Within HSE06 ΔSCF on r²SCAN+rVV10 geometries, a Cl atom (in ClH3NSi; bonded to Si) of the adsorbed product of the step O-SiHCl2* + NH3 → O-SiHCl(NH2)* + HCl (earlier: SiHCl3 binds at O-H and loses Cl as HCl) on SiO₂(101) (α-cristobalite, single SiOH: 4.9 nm⁻²) (adsorbed at a surface density of 0.61 × 10¹⁴ per cm²) (remark: its lab check passed, but had no case like this; the product may have lower forms) is found to have a Cl 2p3/2 BE (vs. E_vac of the adsorbate-free surface, one-point calibration to experiment) of 206.00 eV.